Calculated properties

Compound, Symmetry, System, Functional, Remark, Result
Pd2BiTe, P-6m2, -, WC, -, electronic density of states near the Fermi level (within about 0.2 eV) 0.517 states/eV per atom; average Fermi velocity 5.895 10⁵ m/s
V4Mo3, I4/mmm, -, LDA, -, electronic density of states near the Fermi level (within about 0.2 eV) 0.958 states/eV per atom
Ga4SeS3, Cmmm, -, r2SCAN, -, electronic density of states near the Fermi level (within about 0.2 eV) 0.389 states/eV per atom
Zr4CoPdP2, Pm, -, PBEsol, -, electronic density of states near the Fermi level (within about 0.2 eV) 0.705 states/eV per atom
Mg4RhPd2Ag, R-3m, -, r2SCAN, -, electronic density of states near the Fermi level (within about 0.2 eV) 0.417 states/eV per atom
Sc3CoAg2, P4/mmm, -, PBEsol, -, electronic density of states near the Fermi level (within about 0.2 eV) 0.822 states/eV per atom; spin polarization near EF 2.24 %; highest spin moment of any atom 0.641 μ_B; spin-orbit-induced magnetic anisotropy energy (positive for an easy axis) 0.007 meV atom⁻¹; MAE density (easy axis if positive) 0.061 MJ/m³; orbital moment m_orb of the most strongly magnetic element 0.038 μ_B
indium monoselenide, P63/mmc, hexagonal wurtzite as starting point, rVV10, -, electronic density of states near the Fermi level (within about 0.2 eV) 0.563 states/eV per atom; average Fermi velocity 5.655 10⁵ m/s; C11 33.14 GPa; C12 47.33 GPa; C13 23.61 GPa; C33 85.65 GPa
V4Fe5Ge, P4/mmm, -, TPSS, doubtful, electronic density of states near the Fermi level (within about 0.2 eV) 0.978 states/eV per atom; spin polarization near EF 66.36 %; highest spin moment of any atom 1.600 μ_B
V2Al, I4/mmm, on the lattice of Nb2Al, OFR2, -, electronic density of states near the Fermi level (within about 0.2 eV) 1.144 states/eV per atom; average Fermi velocity 2.274 10⁵ m/s
NbMo7, P4/mmm, external pressure of 10 GPa, r2SCAN, -, electronic density of states near the Fermi level (within about 0.2 eV) 0.498 states/eV per atom
HfZr2NiSi4, Pm, "biaxial ε∥ = -2.25%, (010) plane", r2SCAN, -, electronic density of states near the Fermi level (within about 0.2 eV) 0.456 states/eV per atom; E_strained − E_unstrained 9.718 meV atom⁻¹; mean biaxial stress (tension positive) -4.393 GPa
Zr6GaP2, P-62m, "biaxial ε∥ = +1.5%, (0001) plane", MVS, -, electronic density of states near the Fermi level (within about 0.2 eV) 0.274 states/eV per atom